{"formula": "monoclinic HfO2", "case": "nearest-neighbor H_i–V_O pair", "xc": "r²SCAN", "remark": "the atom fills the vacancy", "metastable (+2/+1) thermodynamic transition level above the valence band edge [eV]": 0.15, "metastable (+1/0) thermodynamic transition level above the valence band edge [eV]": 4.45, "metastable (0/-1) thermodynamic transition level above the valence band edge [eV]": 4.28}